Calculated properties

| compound | symmetry | case | method | remark | result | measured |
|---|---|---|---|---|---|---|
| MoNi2(11-20) slab | #191 | d_slab = 10.1 Å | PBEsol | - | surface energy 3.0 J/m² | - |
| ordered Cd0.5Hg0.5S(100) slab | #33 | d_slab = 7.2 Å | HSE06 | - | ionization potential 6.3 eV | - |
| Nb3Ru4Cu | I4/mmm | (100) surface, 8.8 Å film | HISS | - | calculated band gap 0.0 eV | - |
| full-Heusler Ba2AuSb(110) slab | - | d_slab = 5.7 Å | HSE06 | - | ionization potential 3.0 eV | - |
| Cd2Zn4SSe5 | #8 | - | PET-OMat-S (machine-learned potential) | - | elastic Debye temperature 241.7 K | - |
| Cs4CaF5 | #87 | neutral fluorine vacancy (next to 2 Ca), 30-atom supercell | LDA | - | density of states within about 0.4 eV of the Fermi level 0.214 states/eV per atom | - |
| PtSn2Nb2S10 | #8 | two-dimensional structure, 2 monolayers | HSE06+D3(BJ) | - | calculated smallest direct gap 0.440 eV | - |
| Cs3IrF6 | #12 | neutral fluorine self-interstitial, 30-atom supercell | r2SCAN | doubtful: differences from other cells or methods may come from unequal k-meshes, smearings or other settings | largest spin moment on one atom 0.465 μB | - |
| LaRhAl11 | P-1 | neutral Al vacancy (next to 10 Al), 26-atom cell | LAK | - | density of states within about 0.4 eV of the Fermi level 0.361 states/eV per atom | - |
| MnCo5(101) slab | #123 | d_slab = 11.9 Å | PBEsol | doubtful | density of states within about 0.2 eV of the Fermi level 1.335 states/eV per atom; spin polarisation near the Fermi level -37.15 %; largest spin moment on one atom 1.837 μB | - |
| Ti3AsSe3 | #176 | - | PET-OMat-S (machine-learned potential) | - | shear modulus (Hill average) 40.32 GPa; Young's modulus (Hill average) 98.42 GPa; elastic constant C11 93.46 GPa; elastic constant C12 31.62 GPa; elastic constant C13 39.75 GPa; elastic constant C33 126.4 GPa | - |
| InSn(001) slab | #59 | d_slab = 13.4 Å | LDA | - | calculated band gap 0.0 eV | bulk InSn (phase not stated): band gap = 0 eV (a metal, no gap) |
| Na4GeO4 | #2 | hydrogen substitutional on oxygen (site 2 of 4), substitution level 1/16 | r2SCAN | - | lattice constant a 5.712 Å; lattice constant b 5.718 Å; lattice constant c 8.634 Å; mean distance from the doped site to its nearest neighbour 1.651 Å; change in volume per atom 2.166 % | - |
| Hf2TiCu4Si4 | #12 | neutral silicon vacancy (next to 6 Cu, 2 Hf and 1 Ti), 33-atom supercell | PBEsol | - | density of states within about 0.4 eV of the Fermi level 0.476 states/eV per atom | - |
| La2Zn5Sn | P21/m | Ca substituting for La (15-fold site), 1 in 8 | optPBE-vdW | doubtful: it includes the strain energy of another functional's geometry | substitution energy 0.6 eV | - |
| CaIrAl4Si2 | P4/mmm | Mg substituting for Ca, 1 in 4 | r2SCAN | - | substitution energy 2.2 eV | - |
| Nb3In | #223 | rhenium substitutional on niobium, substitution level 1/24 | r²SCAN+SOC | doubtful: it includes the strain energy of another functional's geometry | substitution energy 0.2 eV | - |
| TiW8(110) slab | #139 | d_slab = 6.7 Å | PBEsol | - | work function 5.0 eV | - |
| bcc V | - | substitutional sodium atom, substitution level 1/32 | HSE06 | doubtful: it includes the strain energy of another functional's geometry | substitution energy 4.0 eV | - |
| GaAlAsSb | Pmc21 | - | HSE12s | - | calculated band gap 0.9 eV | - |
| ZrMnZn2Cu2 | Imm2 | - | HSEsol | - | net moment 0.5 μB per atom | - |
| CsAu2P | #63 | - | MACE-MPA-0+D3(BJ) (machine-learned potential) | - | bulk modulus 28 GPa | - |
| HgCoC4N4S4 | #82 | - | PBEsol+SOC | - | largest spin moment on one atom 2.434 μB; largest orbital moment on one atom, in size 0.132 μB | - |
| Ca4HfNb3N8 | R-3m | neutral N vacancy (next to 3 Ca and 3 Nb), 32-atom cell, from the pure elements | r2SCAN | - | defect formation energy 3.4 eV | - |
| Ca6AgGa5(010) slab | #65 | d_slab = 15.3 Å | HSE06 | - | calculated band gap 0.0 eV | - |
| Ba2In2O5 | C2/m | (001) surface, 17.8 Å film | MACE-MPA-0+D3(BJ) (machine-learned potential) | - | surface energy 1.2 J/m² | - |
| IrNi4 | #87 | - | optPBE-vdW | - | net moment 0.2 μB per atom | - |
| Mg4Pd6BiSb | #12 | - | MACE-MPA-0 (machine-learned potential) | - | transverse speed of sound in a polycrystal 1.781 km/s; elastic Debye temperature 230.8 K | - |
| Zn2SiO4 | #122 | beryllium substitutional on silicon, substitution level 1/6 | r²SCAN+rVV10 | - | substitution energy 6.0 eV | - |
| Nb3V | Fm-3m | (110) surface, 6.8 Å film | HLE17 | doubtful: the run may have ended in a false, metastable or unconverged electronic or spin state | work function 4.7 eV | - |
| ordered ZnSe0.5Te0.5 | #156 | antimony substitutional on zinc (next to 1 Se and 3 Te), substitution level 1/18 | r²SCAN+D4 | doubtful | substitution energy 3.4 eV | - |
| TaW4Ir5 | P4/mmm | (110) surface, 5.9 Å film | r2SCAN | - | surface energy 3.6 J/m² | - |